Compound & Symmetry & Case & Theory & Remark & Result \\
\hline
V4InC2As & P-6m2 & - & BEEF-vdW & doubtful: it includes the strain energy of another functional's geometry & E_f -0.44 eV per atom \\
Pb3Se2Te & P-3m1 & - & HSE06 & - & calculated electronic band gap 0.91 eV \\
Cd3PCl3 & Pm & arsenic dopant on a phosphorus site (As_P), site fraction 1/4 & LDA & doubtful: it includes the strain energy of another functional's geometry & ΔE_sub 0.11 eV \\
VSCl & C2/m & nanosheet, 2-layer & HSE06+D3(BJ) & - & highest spin moment of any atom 1.895 μB \\
CsAlTe2 & C2 & iodine dopant on a tellurium site (I_Te) (4-fold site), site fraction 1/16 & r2SCAN & - & total spin moment m_s of the cell 1.003 μB; highest spin moment of any atom 0.185 μB \\
Hf4RhCu & P4/mmm & neutral hafnium vacancy (V_Hf) (next to 4 Cu and 9 Hf), 24-atom supercell, elemental reference states & HSE06 & doubtful: it includes the strain energy of another functional's geometry & E_form 3.61 eV \\
ordered Ta0.375Nb0.625P & Cm & germanium dopant on a phosphorus site (Ge_P) (site 4 of 8), site fraction 1/16 & r2SCAN & - & a-axis length 15.22 Å; cell length b 3.336 Å; unit cell dimension c 11.91 Å; average distance from the impurity site to the 6 nearest atoms 2.593 Å; relative change in volume per atom 0.700 % \\
Zr3CAs & Cmcm & (110) facet, slab thickness = 13.3 Å & HISS & - & average DOS within approximately ±0.2 eV of the Fermi level 0.434 states/eV per atom \\